Calculated properties

## Co [P63/mmc], under a constant hydrostatic pressure of 8 GPa, in tension along [2-1-10], other stresses relaxed, stress and strain counted from the hydrostatic state
PBEsol results
d(Co–Co) (most elongated Co–Co bond, tensile strain ε = 8.4%): 2.637 Å
d(Co–Co) (most elongated Co–Co bond, tensile strain ε = 10%): 2.676 Å